Computed values

Q: What does HSE06 give for Ba$_2$CN$_2$Cl$_2$ (C2/m)?
A: The calculated E$_g$^dir is 5.479 eV.